r2SCAN+U+rVV10 run on Mn(SO4)2 in P-1, #2 finished: gap slope with pressure = 16.9 meV/GPa, theoretical gap slope with log volume = -0.47 eV, theoretical least direct gap slope with log volume = -0.91 eV, log moment slope with log volume = 0.17, hydrostatic bulk modulus = 27.9 GPa
r2SCAN+rVV10 run on NbI3 in C2/c finished: gap slope with pressure = -53.6 meV/GPa, theoretical gap slope with log volume = 0.72 eV, theoretical least direct gap slope with log volume = 0.72 eV, log moment slope with log volume = 0.38, hydrostatic bulk modulus = 13.4 GPa
r2SCAN+U run on CaCoO(AsO4) in P212121, #19 finished: gap slope with pressure = -22.2 meV/GPa, theoretical gap slope with log volume = 1.75 eV, theoretical least direct gap slope with log volume = 1.75 eV, log moment slope with log volume = 0.10, hydrostatic bulk modulus = 79.0 GPa